Computed values

## HfO4Si (Cmmm), under biaxial strain of -2.4% in the (010) plane
mBJ results
electron effective mass: 0.68 m_e

## CsLaS2 (P63/mmc)
r2SCAN results
electron effective mass: 0.63 m_e

## Ca4SeSr2Te5 (C2/m), +2% uniaxial strain parallel to [010]
LDA results
remark: doubtful
electron effective mass: 0.34 m_e

## F6PaRb (Cmme), at 7.5 GPa
r2SCAN+D3(BJ) results
remark: doubtful
electron effective mass: 6.11 m_e

## Ca2CN2H2 (P-3m1)
HSE06 results
electron effective mass: 0.82 m_e

## F6MgV (Cm)
r2SCAN results
remark: doubtful
electron effective mass: 6.77 m_e

## ordered Ga0.625Al0.375P0.125Sb0.875 (Pmm2)
r2SCAN results
electron effective mass: 0.14 m_e

## ordered ZrS1.5Se0.5 (Pm)
r2SCAN+D3(BJ) results
electron effective mass: 0.61 m_e

## Mg3BeZn2S6 (Cm)
PBEsol results
electron effective mass: 0.24 m_e

## HfSn2PtSe8 (P2/m)
LDA results
remark: doubtful: the gap is so narrow that the bands may be inverted
electron effective mass: 0.47 m_e

## InFeGaF6 (C2)
HISS results
remark: doubtful
electron effective mass: 0.85 m_e

## NaCu2VS4 (P-42m), +1.2% uniaxial strain along [110]
r2SCAN results
electron effective mass: 2.90 m_e